Calculations on a neutral platinum monovacancy (13-fold site) in PdPt2Ge in Fmmm (32-site supercell, all Δμ = 0 relative to the elemental phases) with PET-MAD-S 1.6 (machine-learned potential) yield a ΔE_f of 0.82 eV.